{"formula": "amorphous In-Ga-Zn oxide (In:Ga:Zn = 5:1:3)", "case": "Zn atom (bonded to 4 O; 3.64 Å from the defect) at an O vacancy holding one H (charge -1; as H on metal; the missing O was bonded to 3 In and 1 Zn; nearest metals In at 1.9 Å, Zn at 2.3 Å, In at 2.3 Å, In at 2.5 Å and In at 3.7 Å)", "xc": "r2SCAN meta-GGA", "remark": "such values missed their lab check; a learned potential made the glass; it may ionize in a larger cell; metals trap two of the electrons, and in HSE06 such forms are almost never as stable as charge +1", "⁶⁷Zn NMR quadrupolar coupling parameter C_Q [MHz]": 21.4, "η (EFG)": 0.14}
{"formula": "non-crystalline InGaZnO₄", "case": "In atom (bonded to 5 O at 2.06 to 2.34 Å), undefected host, quenched structure no. 1", "xc": "r2SCAN meta-GGA", "remark": "such values missed their lab check, which had only other elements; a learned potential made the glass", "C_Q(¹¹⁵In) [MHz]": 248, "η (EFG)": 0.34}
{"formula": "InAs", "sg": "#216", "case": "Si substituting for As at an intrinsic stacking fault (ISF) on (111), in the q = -1 charge state", "xc": "PBEsol on rescaled r2SCAN geometries (VASP)", "remark": "not checked against measurements; uncertain by about 0.005 eV from the potential step across the fault", "dopant segregation energy at the site closest to the fault plane, taken from the side of the polar fault with the lower dopant energy, negative values meaning segregation is favored [eV]": 0.030, "dopant segregation energy at the most favorable site near the fault, taken from the side of the polar fault with the lower dopant energy, negative values meaning segregation is favored [eV]": 0.008}
{"formula": "gas-phase dissociative ionization e⁻ + TaMeCl2 → TaCl2⁺ + CH3 + 2 e⁻", "xc": "r2SCAN-D4//ωB97X-D3(BJ)", "remark": "not checked against measurements; a ground state's spin is unsure", "thermochemical reaction threshold ΔE(0 K) [eV]": 10.62}
{"formula": "HCl adsorbed on Ge(100)-(2×1), with one H on each dimer atom", "case": "coverage 0.78 per nm², intact", "xc": "RPA+rSE@PBEsol//r2SCAN+rVV10", "remark": "not checked against measurements", "E_slab+ads − E_slab − E_ads,free [eV]": -0.20}
{"formula": "amorphous WO3 with 4.1 OH per nm² (a model of tungsten's native oxide)", "case": "reaction RuCpEt(CO)2 → Ru(C5H5)(CO)2* + Et* (RuCpEt(CO)2 = dicarbonyl(cyclopentadienyl)(ethyl)ruthenium), 1.46 nm² cell, gas at 10 Pa", "xc": "transition-state theory on HSE06-D3(BJ)//r2SCAN+rVV10", "remark": "r2SCAN+rVV10 missed its lab check on sticking probabilities; from a constrained structure, not a true saddle; one patch of a glass that a learned potential made; the product can fall back, so it assumes a further step that takes 1 s; with estimated vibrations", "log10 of the net turnover frequency in s⁻¹ at 150 °C, neglecting competing reactions": -14.0, "log10 of the net turnover frequency in s⁻¹ at 250 °C, neglecting competing reactions": -14.0, "log10 of the net turnover frequency in s⁻¹ at 350 °C, neglecting competing reactions": -14.0, "log10 of the net turnover frequency in s⁻¹ at 450 °C, neglecting competing reactions": -14.0}
{"formula": "clean Mo(110) surface", "case": "reaction MoOCl4 → MoOCl3* + Cl* at a full inhibitor layer of trimethoxy(propyl)silane (bound by Si(nPr)(OMe)3 → SiC5H13O2* + CH2O* + ½ H2; 2.0 per nm²), cell footprint 1.54 nm², gas pressure set to 10 Pa", "xc": "transition-state theory on r2SCAN+rVV10", "remark": "not checked against measurements; an unconfirmed saddle; the inhibitors move aside, over an unknown barrier; the product can fall back, so it assumes a further step that takes 1 s; with estimated vibrations", "log10 of the net turnover frequency in s⁻¹ at 250 °C, neglecting competing reactions": 0.5, "log10 of the net turnover frequency in s⁻¹ at 400 °C, neglecting competing reactions": 0.4, "log10 of the net turnover frequency in s⁻¹ at 550 °C, neglecting competing reactions": 0.3}
{"formula": "H-covered InN(0001)", "case": "reaction H(g) + H* → H2(g) (abstraction by a radical) at a surface In atom, H on three top atoms in four, 1.30 nm² cell", "xc": "RPBE//r2SCAN+rVV10", "remark": "r2SCAN+rVV10 missed its lab check on barriers; no saddle was found", "energetic span δE, max(E_j − E_i) with state j after state i, desorption included [eV]": 0.00}